DFT results

pristine (0001) facet of α-phase Al2O3, N atom (bonded to 2 C and Ta) of intact adsorbed Ta(NtBu)(NEt2)3, adsorbed at an areal density of 0.73/nm²
functional: HSE06 ΔSCF on r²SCAN+rVV10 geometries
remark: not checked against measurements; partly dissociated, with a bond stretched by over 18%
core-level nitrogen 1s binding-energy shift relative to N bonded to 2 C and Ta in gaseous Ta(NtBu)(NEt2)3: 0.41 eV

YAl3N4 (space group Cm, #8), Ba(Y), ordered phase of the alloy
functional: DD-RSH-CAM
remark: this method missed its lab check on levels
free-to-bound emission linewidth at 300 K (electron capture in charge state 0): 0.58 eV

amorphous Ga-Zn oxide (Ga:Zn = 1:1), Ga atom (bonded to 5 O; 3.60 Å from the defect) at an O vacancy holding one H (charge -1; as H on metal; the missing O was bonded to 2 Ga and 2 Zn; nearest metals Ga at 1.7 Å, Zn at 2.1 Å, Ga at 2.3 Å, Zn at 2.4 Å and Zn at 2.8 Å)
functional: HSE06 on r²SCAN geometries
remark: such values missed their lab check; a learned potential made the glass; it may ionize in a larger cell; metals trap two of the electrons
⁷¹Ga C_Q: -16.2 MHz

SiH3N(CH3)2(ads) → N(CH3)2(ads) + SiH3(ads) on Si-terminated TiSi2(111) (C54 phase) precovered with 1.7×10¹⁴ C6H6 per cm², supercell area of 1.82 nm²
functional: r²SCAN+rVV10//rev-vdW-DF2
remark: the same calculation in rev-vdW-DF2 missed its lab check on clean surfaces' barriers; the barrier may be too high, as the path starts above the reactants' lowest state; any barrier to entering the layer is left out
energy of the activated complex relative to the reactant in the gas phase: -0.67 eV